Computed values

According to PBE, Li4AuInSn2 in R-3m has an electronic density of states near the Fermi level (within about 0.2 eV) of 0.312 states/eV per atom.

According to r²SCAN+rVV10, TaWS2Se2 in P3m1 has an electronic density of states near the Fermi level (within about 0.2 eV) of 0.406 states/eV per atom.

According to AM05, ordered W0.875Mo0.125 in C2/m has an electronic density of states near the Fermi level (within about 0.2 eV) of 0.484 states/eV per atom.

According to PBE, Ca2NdIn in Fm-3m has an electronic density of states near the Fermi level (within about 0.2 eV) of 2.358 states/eV per atom, a Fermi-surface average of v_F of 1.200 10⁵ m/s, a spin polarization ratio near the Fermi energy of 82.97 % and a highest spin moment of any atom of 3.466 μB.

According to PBEsol, TiMo3N4 in C2/m has an electronic density of states near the Fermi level (within about 0.2 eV) of 0.391 states/eV per atom.

According to PBEsol, a sheet of TiSnSe4 (-0.75% biaxial strain in its plane) has an electronic density of states near the Fermi level (within about 0.2 eV) of 0.200 states/eV per atom, a strain energy of 1.163 meV atom⁻¹ and an average in-plane stress (tensile positive) of -0.603 N/m.

According to revTPSS, BaMg2Al2 in Cm has an electronic density of states near the Fermi level (within about 0.2 eV) of 0.527 states/eV per atom.

According to r²SCAN, InGeSbTe4 in I-4m2 (under an applied pressure of 8 GPa) has an electronic density of states near the Fermi level (within about 0.2 eV) of 0.304 states/eV per atom.

According to TPSS, Co2RuSi in Fm-3m (in the unit cell of Co2FeSi) has an electronic density of states near the Fermi level (within about 0.2 eV) of 0.934 states/eV per atom, a Fermi-surface average of v_F of 3.101 10⁵ m/s, a spin polarization ratio near the Fermi energy of -44.88 % and a highest spin moment of any atom of 1.411 μB.

At the AM05 level, TaCoTi in P3m1 (on the lattice of TaCoMo) shows an electronic density of states near the Fermi level (within about 0.2 eV) of 1.586 states/eV per atom, a Fermi-surface average of v_F of 2.070 10⁵ m/s, a spin polarization ratio near the Fermi energy of 13.37 % and a highest spin moment of any atom of 0.233 μB.

At the PW91 level, Ba2TiTaO6 in P4/mmm shows an electronic density of states near the Fermi level (within about 0.2 eV) of 0.231 states/eV per atom.

According to PBE+U, SrCaVO4 in I4mm has an electronic density of states near the Fermi level (within about 0.2 eV) of 0.229 states/eV per atom, a spin polarization ratio near the Fermi energy of 100 % and a highest spin moment of any atom of 1.060 μB.